A surface N atom (bonded to 2 Si, and to Si of the adsorbate; level with the adsorbate-free surface's top heavy atom; one of 2 alike) beside reacted SiCl4 (split into Cl2Si (on N) and 2 × Cl (on Si)) on bare (10-10)-oriented β-Si3N4 surface (coverage 0.76 per nm²) was studied in PBEsol ΔSCF on r²SCAN+rVV10 geometries (remark: its lab check passed, but had no case like this; other products may be lower), where its E_B(N 1s) (adsorbate-free surface E_vac = 0, calibrated to one experimental line) equals 403.56 eV and its N 1s chemical shift referenced to the substrate's own N 1s line equals -0.10 eV.